compound	system	theory	remark	ionization potential (IP) [eV]
gallium(II) sulfide	2D slab, +2.4% biaxial strain in its plane	WC	-	6.07
W2MoS3Se3	2D slab, +2.4% uniaxial strain in its plane, at right angles to a shortest lattice vector, other dimensions held	GGA-PBEsol	doubtful	5.40
ordered WS0.5Se1.5	2D slab	r²SCAN	doubtful	5.31
boron nitride	2D slab, -1% biaxial strain in its plane	GGA-PBEsol	-	5.85
ordered MoTe1.5S0.5	2D slab, +2.4% biaxial strain in its plane	HSE06@PBE	doubtful	4.89
ordered Hf0.5Zr0.5S2	2D slab	r²SCAN	-	6.76
germanium selenide	2D slab, +1% uniaxial strain in its plane, at right angles to a shortest lattice vector	r²SCAN	-	4.30
CrCl3	sheet, +2% biaxial strain in its plane	HSE	-	8.47
In2GaSe3	sheet, -1% uniaxial strain along a shortest lattice vector	GGA-PBEsol	-	5.87
In2BiSbSe3Te3	sheet	HSE06@PBE	doubtful	5.92
ordered HfPtSe1.5S2.5	2D slab, +3% biaxial strain in its plane	AM05	-	5.87
Ge2TeSe	sheet	GGA-PBE	-	4.38